- trigonal ordered In<sub>0.25</sub>Ga<sub>0.5</sub>Al<sub>0.25</sub>Sb(11-20) surface in P3m1, no. 156, thickness t = 11.0 Å: DFT (LDA) ionization energy 4.90 eV
- β-silicon nitride(0001) surface, thickness t = 7.3 Å: DFT-PBEsol ionization energy 5.81 eV
- rhombohedral Bi<sub>2</sub>MnTe<sub>4</sub> in R-3m, no. 166, 2D sheet, 2L: DFT (LDA) ionization energy 4.73 eV
- orthorhombic ZnHgCdS<sub>3</sub>(010) surface in Imm2, no. 44, thickness t = 7.9 Å: PBE0@PBE ionization energy 6.74 eV
- rhombohedral SnMgCS(11-20) surface in R3m, no. 160, thickness t = 3.8 Å: DFT (r2SCAN) ionization energy 5.38 eV
- AgCuF4 in P21/c, (001) surface, 5.7 Å film: DFT-PBE ionization energy 6.98 eV
- monoclinic MoSeTe in Pm, no. 6, 2D sheet, 1 ML: hybrid DFT (HSE06) ionization energy 5.34 eV
- trigonal MoSSe in P-3m1, no. 164, 2D sheet, 2L: DFT (LDA) ionization energy 6.03 eV
- hexagonal ThNa<sub>2</sub>F<sub>6</sub>(10-10) surface in P-62m, no. 189, thickness t = 10.4 Å: r2SCAN+D4 ionization energy 8.35 eV
- potassium nitrate phase IV(010) surface in Pnma, no. 62, thickness t = 5.3 Å: PBEsol+D3 ionization energy 5.69 eV
- rhombohedral ordered Cd<sub>0.5</sub>Zn<sub>0.5</sub>O(11-20) surface in R3m, no. 160, thickness t = 5.1 Å: DFT-PBEsol ionization energy 5.73 eV
- rhombohedral ordered Ga<sub>0.5</sub>Al<sub>0.5</sub>N(11-20) surface in R3m, no. 160, thickness t = 6.3 Å: DFT-PBEsol ionization energy 5.81 eV
- monoclinic NaOH in P21/m, (010) surface, 10.1 Å film: MS2 ionization energy 4.22 eV
- CuI in P4/nmm, sheet, 1 layer: r2SCAN+D3(BJ) ionization energy 4.90 eV; vs lab value: CuI (F-43m): ionisation energy = 6 eV (photoemission threshold)
- rhombohedral Al<sub>4</sub>C<sub>2</sub>Si(11-20) surface in R-3m, no. 166, thickness t = 3.6 Å: DFT (r2SCAN) ionization energy 4.56 eV
- trigonal AlIn<sub>2</sub>Sb<sub>3</sub>(11-20) surface in P3m1, no. 156, thickness t = 9.1 Å: HSE06@PBE ionization energy 4.96 eV
- ordered GaTe<sub>0.5</sub>S<sub>0.5</sub>, 2D sheet: vdW-DF (remark: doubtful) ionization energy 5.33 eV
- monoclinic BiSb<sub>3</sub>Se<sub>3</sub>Te<sub>3</sub> in Cm, no. 8, 2D sheet, 2L: PBEsol+D3(BJ) (remark: doubtful) ionization energy 5.32 eV
- Bi<sub>3</sub>Sb<sub>3</sub>SeS<sub>2</sub>Te<sub>6</sub>, 2D sheet: DFT (LDA) (remark: doubtful) ionization energy 5.14 eV
- CuZnO2, (110) film, about 8 Å thick ({110} on the underlying tetragonal axes), with Mg for the outermost Cu: HSE03 ionization energy 5.75 eV
- alpha-quartz silica(0001) surface in P3<sub>2</sub>21, no. 154, thickness t = 9.1 Å: DFT-PBEsol ionization energy 8.39 eV; vs lab value: SiO2 (amorphous): ionisation energy = 9.4 eV
- InP (indium phosphide), (110)-oriented surface, thickness t = 4.2 Å: HSE06@PBE ionization energy 5.81 eV; vs lab value: ionisation energy = 5.69 eV ((110) face, photothreshold)
- InCu3O2 in R-3m, (0001) surface, 13.1 Å film: DFT-PBE ionization energy 4.34 eV
- monoclinic ordered Mg<sub>0.6</sub>Zn<sub>0.4</sub>O(100) surface in C2/m, no. 12, thickness t = 8.7 Å: PBE+D3 ionization energy 4.24 eV
- TiSnS4 in Imma, (110) surface, 10.0 Å film: DFT-PBE ionization energy 6.20 eV
- monoclinic Li<sub>2</sub>HfO<sub>3</sub> (lithium hafnate) in C2/c, no. 15, (010)-oriented surface, thickness t = 8.9 Å: DFT-PBEsol ionization energy 5.55 eV
- AlN (aluminum nitride), thin (110)-oriented layer, with a thickness of about 11 Å: hybrid DFT (HSE06) ionization energy 6.46 eV
- Cd2SeTe in P3m1, (11-20) surface, 8.9 Å film: DFT (r2SCAN) ionization energy 5.85 eV
- Ba3GaN3 in P63/m, (0001) surface, 14.2 Å film: vdW-DF-C09 ionization energy 2.31 eV
- monoclinic AlTaO<sub>4</sub> (aluminum tantalate) in C2/m, no. 12, (100)-oriented surface, thickness t = 11.6 Å: DFT-PBE ionization energy 7.68 eV
- trigonal ordered In<sub>0.5</sub>Ga<sub>0.25</sub>Al<sub>0.25</sub>P(11-20) surface in P3m1, no. 156, thickness t = 10.1 Å: DFT (r2SCAN) ionization energy 5.62 eV
- monoclinic ordered GeS<sub>0.5</sub>Se<sub>0.25</sub>Te<sub>0.25</sub> in Pm, no. 6, 2D sheet, 2L: DFT-PBE (remark: doubtful) ionization energy 3.97 eV